r²SCAN predicts that Co substituting for Al at the Σ3 (111)[1-10] symmetric tilt grain boundary in CsCl-type RuAl (3.24 solute atoms per nm²) (remark: the functionals differ on the solute's moment) has a magnetic moment of the Co solute of 2.11 μB.
PBEsol predicts that Co at the Σ11 STGB (boundary plane (113), tilt axis [1-10]) in fcc Cu (substitutional solute on the Cu site, 4.72 atoms nm⁻²) (remark: the solute's site lies off the boundary plane) has a magnetic moment of the Co solute of 1.28 μB.
LDA predicts that Co at the symmetric (10-13)[1-210] tilt GB in Ru (hcp) (substitutional solute on the Ru site, 1.5 atoms nm⁻²) (remark: the functionals differ on the solute's moment) has a magnetic moment of the Co solute of 0.00 μB.
PBEsol gives the fcc Rh Σ7(321)[-111] symmetric tilt GB with Co solute (substitutional solute on the Rh site, 3.7 atoms nm⁻²) a magnetic moment of the Co solute of 1.44 μB.
PBEsol predicts that Co substituting for Al at the Σ3 (111)[1-10] symmetric tilt grain boundary in CsCl-type NiAl (7.04 solute atoms per nm²) has a magnetic moment of the Co solute of 1.39 μB.
LDA predicts that Co substituting for Al at the (101)[010] symmetric tilt grain boundary in θ-CuAl2 (solute coverage 4.34 atoms/nm²) (remark: a lower structure of the clean boundary exists; the functionals differ on the solute's moment) has a magnetic moment of the Co solute of 0.00 μB.
LDA gives Co at the Σ11 (113)[1-10] symmetric tilt grain boundary in fcc Ir (substituting for Ir, 2.72 solute atoms per nm²) a magnetic moment of the Co solute of 1.00 μB.
PBEsol gives Co solute at the bcc W Σ7 (321)[-111] STGB (substitutional solute on the W site, 1.06 atoms nm⁻²) (remark: the functionals differ on the solute's moment) a magnetic moment of the Co solute of 0.00 μB.
LDA gives Co substituting for Si at the Σ3 (112)[1-10] symmetric tilt grain boundary in fluorite CoSi2 (solute coverage 0.96 atoms/nm²) (remark: the functionals differ on the solute's moment) a magnetic moment of the Co solute of 0.46 μB.